Q: What does OFR2 give for the Cd_Sn defect in PtPd9Sn2 (space group #123) (1 out of 4) (remark: doubtful: it includes the strain energy of another functional's geometry)?
A: The ΔE_sub is 0.7 eV.

Q: What does r²SCAN+D3(BJ)-ATM give for Ag substituting for Ta in B-Ta2O5 (space group C2/c) (1 in 8)?
A: The ΔE_sub is 13.8 eV.